Computed values

According to r2SCAN+rVV10, with faces that a learned potential relaxed and DFT didn't, NaMg3AlTe5 [P213] has a formation energy of a 5 nm particle, from slabs that a learned potential relaxed and DFT didn't of -0.813 eV per atom.

According to r2SCAN+rVV10, with faces that a learned potential relaxed and DFT didn't, Cs2S3O10 [C2/c] has a formation energy of a 5 nm particle, from slabs that a learned potential relaxed and DFT didn't of -1.665 eV per atom.

At the r2SCAN, with faces that a learned potential relaxed and DFT didn't level, Ru2ZnSi [Fm-3m] shows a formation energy of a 5 nm particle, from slabs that a learned potential relaxed and DFT didn't of -0.122 eV per atom.

According to r2SCAN, with faces that a learned potential relaxed and DFT didn't, orthorhombic GaMo4Nb2Sb [Pmmm] has a formation energy of a 5 nm particle, from slabs that a learned potential relaxed and DFT didn't of 0.169 eV per atom.

At the r2SCAN, with faces that a learned potential relaxed and DFT didn't level, SrCaY2Co2Ru2Si4 [P2221] shows a formation energy of a 5 nm particle, from slabs that a learned potential relaxed and DFT didn't of -0.468 eV per atom.

According to r2SCAN, with faces that a learned potential relaxed and DFT didn't, orthorhombic Nb3La3O11 [Pnnn] has a formation energy of a 5 nm particle, from slabs that a learned potential relaxed and DFT didn't of -3.160 eV per atom.

According to r2SCAN+rVV10, with faces that a learned potential relaxed and DFT didn't, Cs2V3Sn2Sb3 [R-3m] has a formation energy of a 5 nm particle, from slabs that a learned potential relaxed and DFT didn't of -0.236 eV per atom.

At the PBEsol, with faces that a learned potential relaxed and DFT didn't level, N-apatite Dy5Si3O12N shows a formation energy of a 5 nm particle, from slabs that a learned potential relaxed and DFT didn't of -3.071 eV per atom.

At the PBEsol, with faces that a learned potential relaxed and DFT didn't level, NaGaSi2Te6 [I4/mcm] shows a formation energy of a 5 nm particle, from slabs that a learned potential relaxed and DFT didn't of -0.149 eV per atom.

At the r2SCAN, with faces that a learned potential relaxed and DFT didn't level, trigonal Cd3AgCa2As4 [P-3m1] shows a formation energy of a 5 nm particle, from slabs that a learned potential relaxed and DFT didn't of -0.519 eV per atom.

According to PBEsol, with faces that a learned potential relaxed and DFT didn't, A15 SnTa3 has a formation energy of a 5 nm particle, from slabs that a learned potential relaxed and DFT didn't of 0.252 eV per atom.

According to r2SCAN, with faces that a learned potential relaxed and DFT didn't, cubic Y2O3 [Ia-3] has a formation energy of a 5 nm particle, from slabs that a learned potential relaxed and DFT didn't of -3.712 eV per atom.

According to r2SCAN, with faces that a learned potential relaxed and DFT didn't, monoclinic Bi3Sn2Ti6Hf3K [C2/m] has a formation energy of a 5 nm particle, from slabs that a learned potential relaxed and DFT didn't of -0.202 eV per atom.

According to r2SCAN+rVV10, with faces that a learned potential relaxed and DFT didn't, tetragonal Zn5TeS6 [P42/mmc] has a formation energy of a 5 nm particle, from slabs that a learned potential relaxed and DFT didn't of -0.702 eV per atom.

At the r2SCAN, with faces that a learned potential relaxed and DFT didn't level, delta-V2LiO5 shows a formation energy of a 5 nm particle, from slabs that a learned potential relaxed and DFT didn't of -2.485 eV per atom.

According to r2SCAN+U, with faces that a learned potential relaxed and DFT didn't, trigonal PtNiBa2O6 [P-3m1] has a formation energy of a 5 nm particle, from slabs that a learned potential relaxed and DFT didn't of -1.721 eV per atom.

At the r2SCAN+rVV10, with faces that a learned potential relaxed and DFT didn't level, Sr3Pt2Sb2IF [R3m] shows a formation energy of a 5 nm particle, from slabs that a learned potential relaxed and DFT didn't of -1.525 eV per atom.

At the r2SCAN+rVV10, with faces that a learned potential relaxed and DFT didn't level, tetragonal Ga4Pt2La [I4/mmm] (face: (0 0 1)) shows a formation energy of a 5 nm particle, from slabs that a learned potential relaxed and DFT didn't of -0.528 eV per atom.

According to r2SCAN, with faces that a learned potential relaxed and DFT didn't, tetragonal HgCoVTi [P4/nmm] has a formation energy of a 5 nm particle, from slabs that a learned potential relaxed and DFT didn't of 0.105 eV per atom.

At the r2SCAN, with faces that a learned potential relaxed and DFT didn't level, trigonal Ti13C12Bi [P3m1] shows a formation energy of a 5 nm particle, from slabs that a learned potential relaxed and DFT didn't of -0.792 eV per atom.

According to r2SCAN, with faces that a learned potential relaxed and DFT didn't, cubic Zr3ScN4 [Pm-3m] has a formation energy of a 5 nm particle, from slabs that a learned potential relaxed and DFT didn't of -1.817 eV per atom.

At the r2SCAN+rVV10, with faces that a learned potential relaxed and DFT didn't level, tetragonal MgBi2O4 [P42/mbc] shows a formation energy of a 5 nm particle, from slabs that a learned potential relaxed and DFT didn't of -1.720 eV per atom.

According to r2SCAN, with faces that a learned potential relaxed and DFT didn't, trigonal Pt5Pd [P-3m1] has a formation energy of a 5 nm particle, from slabs that a learned potential relaxed and DFT didn't of 0.270 eV per atom.

According to r2SCAN, with faces that a learned potential relaxed and DFT didn't, tetragonal RuO2 [I4/m] has a formation energy of a 5 nm particle, from slabs that a learned potential relaxed and DFT didn't of -0.932 eV per atom.